DFT results

Ta$_{5}$N$_{6}$ (P6$_{3}$/mcm), Mn$_{N}$ | RPBE on r²SCAN geometries (remark: a structure wasn't relaxed in its final electronic state) | magnetic moment of Mn 0.96 μB
Ir (Fm$\bar{3}$m), Mn_Ir + N_i defect complex, supercell of 108 sites, pair distance 4.22 Å, 1 shared host neighbour, N with 4 neighbouring Ir | r2SCAN meta-GGA (remark: the functionals find different magnetic states) | magnetic moment of Mn 3.46 μB | magnetic moment of N 0.01 μB
CuAl$_{2}$ (I4/mcm), Mn_Cu + O_i defect complex, θ phase, supercell of 96 sites, pair separation 3.84 Å, 1 common host neighbour, O coordinated by 4 Al | r2SCAN meta-GGA (remark: the functionals find different magnetic states) | magnetic moment of Mn 2.73 μB | magnetic moment of O 0.01 μB
Re (P6$_{3}$/mmc), vacancy-mediated Mn diffusion, on the Re sublattice, in a pair with one Re vacancy | PBEsol on r²SCAN geometries | magnetic moment of Mn (in the lowest state) 1.53 μB